monoclinic HfO2 (P21/c), Ag on Hf's site, net spin 1 μB at charge -2 and 0 μB at charge -3; DD-r2SCAN (remark: the host also self-traps holes; such values missed their lab check); 0 K emission peak width (FWHM) for capture of a VBM hole by the -3 charge state 0.44 eV